- Ge2SiO6 (C2/c, monoclinic), antimony replacing germanium (SbGe), Δμ at the growth limit of lowest defect ΔH_f: r²SCAN with HSE06 band edges formation energy with the Fermi level at midgap 1.55 eV
- CuAu-I-type GaSb0.5As0.5, antimony self-interstitial (Sb_i), Δμ at the growth limit of lowest defect ΔH_f: r²SCAN+rVV10 with HSE06 band edges formation energy with the Fermi level at midgap 3.05 eV
- Ti3O3N2 (Cm, monoclinic), interstitial hydrogen atom (H_i), Δμ at the growth limit of lowest defect ΔH_f: r²SCAN with HSE06 band edges formation energy with the Fermi level at midgap 0.09 eV
- Ba3Ti2O7 (Fmm2, orthorhombic), niobium replacing titanium (NbTi), Δμ at the growth limit of lowest defect ΔH_f: r²SCAN with HSE06 band edges (remark: further charges may be stable) formation energy with the Fermi level at midgap -1.34 eV
- columbite titania, aluminum replacing titanium (AlTi), Δμ at the growth limit of lowest defect ΔH_f: r²SCAN with HSE06 band edges formation energy with the Fermi level at midgap 0.53 eV
- Sr3B2S6 (C2/c, monoclinic), manganese replacing strontium (MnSr), 8f (0.16, 0.49, 0.59), growth conditions giving the lowest defect formation energy: r²SCAN with HSE06 band edges formation energy with the Fermi level at midgap 1.21 eV
- HfSnSi2O7 (C2, monoclinic), vanadium replacing hafnium, Δμ at the growth limit of lowest defect ΔH_f: r²SCAN with HSE06 band edges formation energy with the Fermi level at midgap -0.23 eV
- clinoenstatite (MgSiO3) (P21/c), Ni on Mg's site, site 4e at 0.25 0.65 0.47, in the growth that favours it most: r²SCAN with HSE06 band edges (remark: further charges may be stable) formation energy with the Fermi level at midgap 0.13 eV
- MgGeTeO6 (P-31c, trigonal), aluminum replacing germanium (AlGe), reservoirs: phases into which the host would decompose: r²SCAN with HSE06 band edges (remark: further charges may be stable) formation energy with the Fermi level at midgap 1.08 eV
- ScVTe2O8 (P2_1/c, monoclinic), molybdenum replacing vanadium (Mo_V), Δμ at the growth limit of lowest defect ΔH_f: r²SCAN+rVV10 with HSE06 band edges formation energy with the Fermi level at midgap -0.28 eV
- AgCuAl2S4 (I-42m, tetragonal), manganese replacing copper (MnCu), Δμ at the growth limit of lowest defect ΔH_f: r²SCAN with HSE06 band edges formation energy with the Fermi level at midgap 0.61 eV
- orthorhombic lanthanum indate, indium on the lanthanum site (InLa), Δμ at the growth limit of lowest defect ΔH_f: r²SCAN with HSE06 band edges formation energy with the Fermi level at midgap 0.98 eV
- Y3CuO6 (P-1), Hf on Y's site, site 1a at 0 0 0, in equilibrium with the phases into which the crystal would decompose: r²SCAN with HSE06 band edges (remark: further charges may be stable) formation energy with the Fermi level at midgap 0.07 eV
- Ba2Sc2(B2O5)(BO3)2 (C2/c), La on Ba's site, in the growth that favours it most: r²SCAN with HSE06 band edges (remark: further charges may be stable) formation energy with the Fermi level at midgap -0.26 eV
- barium zinc niobate (P-3m1, trigonal), tungsten replacing niobium (WNb), Δμ at the growth limit of lowest defect ΔH_f: r²SCAN with HSE06 band edges (remark: further charges may be stable) formation energy with the Fermi level at midgap -1.12 eV
- lithium metagermanate (Cmc2_1, orthorhombic), aluminum replacing germanium (AlGe), Δμ at the growth limit of lowest defect ΔH_f: r²SCAN with HSE06 band edges formation energy with the Fermi level at midgap 1.02 eV
- TaVO5 (P21/c), Si on V's site, site 4e at 0.15 0.74 0.56, in the growth that favours it most: r²SCAN with HSE06 band edges (remark: further charges may be stable) formation energy with the Fermi level at midgap 0.97 eV
- wolframite-type ScTaO4 (P2/c), Ti on Ta's site, in the growth that favours it most: r²SCAN with HSE06 band edges (remark: further charges may be stable) formation energy with the Fermi level at midgap -0.05 eV
- B8 barium monoxide, lanthanum replacing barium (LaBa), Δμ at the growth limit of lowest defect ΔH_f: r²SCAN with HSE06 band edges (remark: further charges may be stable) formation energy with the Fermi level at midgap -1.14 eV
- silver indium tungstate (P2/c, monoclinic), indium on the tungsten site (InW), Δμ at the growth limit of lowest defect ΔH_f: r²SCAN with HSE06 band edges (remark: further charges may be stable) formation energy with the Fermi level at midgap 2.62 eV
- hexagonal yttrium indium oxide (P6_3cm, hexagonal), manganese replacing indium (MnIn), Δμ at the growth limit of lowest defect ΔH_f: r²SCAN with HSE06 band edges (remark: further charges may be stable) formation energy with the Fermi level at midgap 0.16 eV
- Y2Hf2O5Se2 (I4/mmm), F on O's site, site 8g at 0 0.5 0.1, in the growth that favours it most: r²SCAN with HSE06 band edges formation energy with the Fermi level at midgap 0.50 eV
- chalcopyrite silver gallium diselenide (I-42d, tetragonal), gallium self-interstitial (Ga_i), Δμ at the growth limit of lowest defect ΔH_f: r²SCAN with HSE06 band edges (remark: further charges may be stable) formation energy with the Fermi level at midgap 1.94 eV
- cadmium(II) oxide (Fm-3m, cubic), chlorine replacing oxygen (ClO), Δμ at the growth limit of lowest defect ΔH_f: r²SCAN with HSE06 band edges (remark: further charges may be stable) formation energy with the Fermi level at midgap -0.24 eV